First-principles data

## methylated amorphous SiO2 with 2.8 × 10¹⁴ Si-CH3/cm² and 1.4 × 10¹⁴ OH/cm² (SiOCH model), reaction toluidine → C7H8N* + H* (by N-H scission, opening one of the surface's Si-O bonds; toluidine = p-toluidine), at a gas pressure of 10 Pa, in a 1.45 nm² simulation cell
transition-state theory on rev-vdW-DF2//r2SCAN+rVV10 results
remark: this method missed its lab check on sticking probabilities; one patch of a glass that a learned potential made; the slab may have a lower form; with estimated vibrations
log10 k_fwd (k_fwd in s⁻¹, adsorbed reactant) at 250 °C: -5.7

## a-Si3N4 slab terminated by NH2 (4.3 nm⁻²) and NH (4.3 nm⁻²), reaction Ru(tmm)(CO)3 → Ru(tmm)(CO)2* + CO (Ru(tmm)(CO)3 = tricarbonyl(trimethylenemethane)ruthenium) at a full inhibitor layer of CF3COOH (bound by CF3COOH + NH2* → C2O2F3* + NH3; 3.4 per nm²), at a gas pressure of 10 Pa, in a 1.16 nm² simulation cell
transition-state theory on HSE06-D3(BJ)//r2SCAN+rVV10 results
remark: not checked against measurements; its edge-sharing tetrahedra may be unusually reactive; one patch of a glass that a learned potential made; the slab has a lower form; with estimated vibrations
log10 k_fwd (k_fwd in s⁻¹, adsorbed reactant) at 250 °C: -9.6

## a-HfO2 with an OH site density of 6.7 sites/nm², reaction [C4H9O3P]H* + HfCl4 → [C4H9O3P]HfCl3* + HCl at a full inhibitor layer of butylphosphonic acid (bound by BuPO3H2 + OH* → PC4H10O3* + H2O; 3.3 per nm²), less one molecule per cell,, at a gas pressure of 10 Pa, in a 1.19 nm² simulation cell
transition-state theory on rev-vdW-DF2//r2SCAN+rVV10 results
remark: not checked against measurements; one patch of a glass that a learned potential made; the reference layer relaxed to a lower form; with estimated vibrations
log10 k_fwd (k_fwd in s⁻¹, adsorbed reactant) at 250 °C: 4.6

## clean (0001) surface of ruthenium, reaction Ru(C6H6)(chd) → Ru(chd)* + C6H6* (Ru(C6H6)(chd) = (benzene)(1,3-cyclohexadiene)ruthenium) at a full inhibitor layer of acetic acid (bound by AcOH → C2H3O2* + ½ H2; 7.6 per nm²), at a gas pressure of 10 Pa, in a 1.57 nm² simulation cell
transition-state theory on optB88-vdW//r2SCAN+rVV10 results
remark: not checked against measurements; a structure isn't fully relaxed; a surface atom is drawn up, over an unknown barrier; from a constrained structure, not a true saddle; the top may be a constrained point on the way into the layer; with estimated vibrations
log10 k_fwd (k_fwd in s⁻¹, adsorbed reactant) at 250 °C: -40.6

## a-Al2O3 with an OH site density of 7.2 sites/nm², reaction HfCp2Me2 → Hf(C5H5)2Me* + Me* (HfCp2Me2 = bis(cyclopentadienyl)dimethylhafnium), at a gas pressure of 10 Pa, in a 1.11 nm² simulation cell
transition-state theory on ωB97M-V//r2SCAN+rVV10 results
remark: r2SCAN+rVV10 missed its lab check on sticking probabilities; includes a surface proton's move; one patch of a glass that a learned potential made; other bonds change too; the slab has a lower form; with estimated vibrations
log10 k_fwd (k_fwd in s⁻¹, adsorbed reactant) at 250 °C: 1.9